Calculated properties

| compound | case | method | remark | log10 k (k in s⁻¹) at 400 °C | log10 k (k in s⁻¹) at 600 °C | log10 k (k in s⁻¹) at 800 °C | log10 k (k in s⁻¹) at 1000 °C |
|---|---|---|---|---|---|---|---|
| otherwise adsorbate-free Si0.5Ge0.5(001) 2×1 surface, epitaxially strained to Si (−2.0%) | reaction SiHCl* → SiH* + Cl* (decomposition of an adsorbed fragment; the group's Cl moves to a surface Si atom that is two bonds from its site) bridging the two atoms of one dimer (Si and Si), 2.36 nm² cell | transition-state theory on rev-vdW-DF2//r2SCAN+rVV10 | r2SCAN+rVV10 missed its lab check on barriers; may be too high, as neighbouring dimers tilt alike at a saddle; one random arrangement of the alloy | 9.2 | 10.0 | 10.5 | 10.8 |